Simulation summary

- wurtzite AlN with B on 16.7% of the cation sites, with the dopants filling adjacent basal planes in turn, stress-free, Al40B8N48 cell, uniform polarization reversal through the layered hexagonal structure: DFT (r2SCAN) switched charge density along c divided by two (P_s) 144.9 μC cm⁻²
- H⁻ + Al(OH)⁺ ion-pair channel of gas-phase AlH(OH) under electron impact: B2GP-PLYP-D3(BJ)//ωB97X-D3(BJ) (remark: not checked against measurements) thermochemical onset at 0 K 9.80 eV
- gas-phase dissociative ionization e⁻ + Fe(OH)(Me-amd) → Fe(Me-amd) + OH⁺ + 2 e⁻, Me-amd: N,N'-dimethylacetamidinato: ωB97M-V//ωB97X-D3(BJ) (remark: not checked against measurements; a ground state's spin is unsure) thermochemical onset at 0 K 17.81 eV
- amorphous In-Ga-Zn-O (In:Ga:Zn = 1:4:1), O atom (bonded to 3 Ga at 1.85 to 1.97 Å), defect-free, quenched sample 2: LAK on r2SCAN geometries (remark: such values missed their lab check; a learned potential made the glass) ¹⁷O NMR quadrupolar coupling parameter C_Q 5.18 MHz